First-principles data

compound, symmetry, system, functional, remark, result
Au3Cu3Ga, P63/m, "(0001) surface, 11.2 Å film", SevenNet-0 (machine-learned potential), -, surface energy 0.74 J/m²
Ta₃MoSi₂, Fmm2, -, GGA-PBEsol, -, volume 15.4 Å³ per atom
CdIn₂S₂Se₂, C2, "neutral In vacancy (V_In) (site 1 of 2), vs. pure elements, 35 atoms/cell", PBEsol+D3(BJ), doubtful: it includes the strain energy of another functional's geometry, formation energy 4.89 eV
Hf5Zn, P4/mmm, -, GGA-PBEsol, -, volume 20.3 Å³ per atom
PrRuSi2, P21/m, "(010) surface, 4.1 Å film", SevenNet-0 (machine-learned potential), -, surface energy 1.17 J/m²
BaLaTi₂O₆, P4/mmm, "neutral Ti vacancy (V_Ti), simulation box of 30 atoms", GGA-PBEsol, -, density of states within about 0.4 eV of the Fermi level 0.405 states/eV per atom
SmSeO₃Cl, Pnma, -, GGA-PBEsol, -, largest spin moment on one atom 4.918 μB
Zr2NiAu3Al2, P3m1, "neutral Al-on-Ni antisite, 32-atom cell", r²SCAN, -, density of states within about 0.4 eV of the Fermi level 0.435 states/eV per atom
Nb3WV2C6, Pm, "neutral C vacancy (site 5 of 6), 24-atom cell, from the pure elements", PET-OMAD-S (machine-learned potential), -, formation energy -0.51 eV
Cd3S2Te, P3m1, "(11-20) surface, 4.3 Å film", vdW-DF-cx, -, ionization potential 5.82 eV
InVSe2, P-6m2, "(11-20) surface, 4.9 Å film", HISS, doubtful, electron affinity 4.97 eV
MoCo₂, Cmcm, -, GGA-PBEsol, -, volume 11.6 Å³ per atom
Zr2BiO2, I4/mmm, "(101) surface, 10.6 Å film", r²SCAN, -, work function 2.60 eV
Sr2HfS4, Pbam, "(100) surface, 7.3 Å film", PET-MAD-S 1.6 (machine-learned potential), -, surface energy 0.98 J/m²
ordered In₀.₆₂₅Ga₀.₃₇₅P₀.₁₂₅As₀.₈₇₅, Pmm2, "Al incorporated on the Ga sublattice (Al_Ga) (next to 3 As and 1 P), 1-in-6 replacement", r²SCAN, -, lattice constant a 4.182 Å; lattice constant b 8.357 Å; lattice constant c 11.86 Å; mean distance from the doped site to its 4 nearest neighbours 2.474 Å; change in volume per atom -0.013 %
MgHf₂Ir₃, P4/mmm, -, GGA-PBEsol, doubtful, density of states within about 0.2 eV of the Fermi level 0.456 states/eV per atom
Y₂ZrP₃, I4/mmm, -, GGA-PBEsol, -, volume 20.4 Å³ per atom
V₂AlC MAX phase, -, "Se incorporated on the C sublattice (Se_C), 1-in-8 replacement", DFT-LDA, -, density of states within about 0.4 eV of the Fermi level 0.645 states/eV per atom
Nb₃TiC₂Ge₂, P3m1, "vanadium incorporated on the Ti sublattice, 1-in-4 replacement", r2SCAN+SOC, -, density of states within about 0.4 eV of the Fermi level 0.443 states/eV per atom
TiN, -, "Li incorporated on the Ti sublattice (Li_Ti), 1-in-16 replacement", GGA-PBEsol, -, substitution energy 1.76 eV
HgGa₂Se₂Te₂, C2, -, PET-OMAD-S (machine-learned potential), -, volume 28.3 Å³ per atom
ScPdGa, -, "(001) film, ≈8-Å-thick layer", DFT-LDA, -, work function 4.57 eV
Au8CuGe2, C2/m, "(010) surface, 5.3 Å film", GGA-PBEsol, -, work function 4.97 eV
ordered Ba₀.₂₅Sr₀.₇₅O₂, Fmmm, -, SevenNet-l3i5 (machine-learned potential), -, transverse speed of sound in a polycrystal 2.388 km/s; elastic Debye temperature 314.2 K